{"compound": "rutile GeO2", "space_group": "P4_2/mnm, no. 136", "system": "(001)-oriented surface, 5.8-Å-thick slab", "method": "PBEsol", "ionization potential (IP) [eV]": 8.2}
{"compound": "orthorhombic indium gallium aluminum antimonide InGaAlSb3", "space_group": "Imm2, no. 44", "system": "(100)-oriented surface, 4.4-Å-thick slab", "method": "PBEsol+D3", "ionization potential (IP) [eV]": 4.8}
{"compound": "orthorhombic As", "space_group": "Cmce, no. 64", "system": "free-standing 2D crystal, 3-layer slab", "method": "optB88-vdW", "ionization potential (IP) [eV]": 4.7}
{"compound": "chalcopyrite MgSiN2", "system": "(110)-oriented surface, 8.1-Å-thick slab", "method": "PBE0@PBE", "ionization potential (IP) [eV]": 6.6}